Calculated properties

Mg2ZnAs2 (P3m1)
functional: HSE06+BSE
median of the optical transition energies: 3.501 eV